Calculated properties

crystal & symmetry & case & theory & remark & result \\
\hline
freestanding (111)-oriented monoclinic HfO$_{2}$ (P21/c) thin film with a thickness of 6 cation layers & - & bare, defects per 49 Å²: 2 La on Hf and 1 V_O, dopant position: cation layer 1 (surface) & r2SCAN+rVV10 & not checked against measurements & La dopant formation energy with hexagonal La$_{2}$O$_{3}$ as source and monoclinic HfO$_{2}$ as sink -0.792 eV per La; E$_{vac}$ offset change vs. undoped film (dopant-side face − far face) -0.63 eV \\
α-cristobalite SiO2(101) with 4.9 single silanols per nm² & - & reaction Ge-O-H* + SiCl4 → Ge-O-SiCl3* + HCl (next cycle's ligand exchange; following O-H* + GeCl4 → O-GeCl3* + HCl and then O-GeCl3* + H2O → O-GeCl2(OH)* + HCl and then O-GeCl2(OH)* + H2O → O-GeCl(OH)2* + HCl and then O-GeCl(OH)2* + H2O → O-Ge(OH)3* + HCl; the grafted Ge is bonded to one O of the surface), 1.63 nm² cell & r2SCAN+rVV10 & - & vacuum-referenced highest occupied level of the unreacted slab -8.07 eV; lowest unoccupied energy level of the starting slab with respect to vacuum -1.60 eV; vacuum-referenced highest occupied level of the reacted slab once any volatile product has desorbed -8.21 eV; vacuum-referenced LUMO level of the slab after the step and desorption of any gaseous product -2.00 eV \\
Rh & Fm-3m & solute Al on the (111) surface, unreconstructed, with the B step (close-packed, with a triangular microfacet), on the vicinal (332) surface with terraces 12.3 Å wide, one Al per 8.0 Å of step, with Al in place of a top-layer Rh atom at the step's foot & DFT-PBEsol & converged only to about 0.04 eV & work function change relative to the clean surface 0.04 eV \\
amorphous In-Ga-Zn oxide (In:Ga:Zn = 4:1:1) & - & In atom (neighbours O at 2.10, 2.11, 2.15 and 2.19 Å; nearest metal In at 3.26 Å; 2.07 Å from the defect) with the most spin in its sphere at an O vacancy with one H 2.9 Å away (charge 0; as H on metal; the missing O was bonded to 3 In and 1 Zn; the metals nearest to the vacant site are In at 2.1 Å, In at 2.2 Å, Zn at 2.3 Å, In at 2.3 Å and In at 3.6 Å) & DFT-r2SCAN & not checked against measurements; a learned potential made the glass; it may ionize in a larger cell; this method's Ga and In couplings were 30 to 70% too small in two measured radicals; the isotropic part lacks core polarization; this form is never the stable one in HSE06 & ¹¹⁵In isotropic hyperfine coupling constant 2784 MHz; principal ¹¹⁵In hyperfine coupling constant of least magnitude 2735 MHz; ¹¹⁵In A-tensor principal value (middle by absolute value) 2740 MHz; largest-magnitude eigenvalue of the In-115 hyperfine matrix 2876 MHz \\
dissociation of adsorbed CH$_{2}$ into adsorbed CH and H on Al(CH$_{3}$)-precovered Al/Ir-terminated IrAl(110) (5.9 Al(CH$_{3}$)/nm²) & - & in-plane cell area 1.02 nm² & rev-vdW-DF2 & this method missed its lab check on clean surfaces' barriers; the layer rearranges into a higher form than its reference, and a lower one may exist & reaction barrier measured from the adsorbed reactant 0.75 eV; difference in gas-referenced transition-state energy between the covered and clean surfaces (covered − clean) 1.01 eV \\
aluminum vacancy near the Al$_{2}$O$_{3}$/Al$_{0.25}$Ga$_{0.75}$N(0001) interface & - & Al$_{0.25}$Ga$_{0.75}$N side of interface 1, the Ga-face (0001) of Al$_{0.25}$Ga$_{0.75}$N facing Al$_{2}$O$_{3}$, 0.8 Å in, 3 N and 1 O neighbours & DFT-HSE06 & one site in one model & total spin magnetization in charge state -3 0.00 μB; shortest O-N internuclear distance across the vacancy with the defect in charge state -3 3.29 Å \\
Ga$_{2}$O$_{3}$ (amorphous) & - & O atom (neighbours Ga at 1.86 Å (which has 5 O), Ga at 1.88 Å (4 O), Ga at 2.01 Å (4 O); 2.1 Å from the defect) at an O vacancy (charge +2; the missing O was bonded to 3 Ga; nearest metals Ga at 1.9 Å, Ga at 2.2 Å, Ga at 2.9 Å, Ga at 3.0 Å and Ga at 3.2 Å) & HSE06 ΔSCF on r2SCAN geometries & not checked against measurements; a learned potential made the glass; includes a lasting rearrangement of the glass; without the cell's charged background, about 0.2 eV higher per unit of positive charge & O 1s core-level binding energy shift relative to the O average in the defect-free film 0.69 eV \\
lead zirconium titanium oxide Pb$_{2}$ZrTiO$_{6}$ & #160 & substitutional Ce impurity at the Zr site ($\mathrm{Ce_{Zr}}$) & DD-RSH-CAM & this charge state isn't settled & r$_{min}$(Ce–O), charge state q = +4 2.08 Å; Ce dopant offset from the lattice site at q = +4 0.24 Å; r$_{min}$(Ce–O), charge state q = 0 2.11 Å; Ce dopant offset from the lattice site at q = 0 0.12 Å; r$_{min}$(Ce–O), charge state q = -1 2.22 Å; Ce dopant offset from the lattice site at q = -1 0.05 Å \\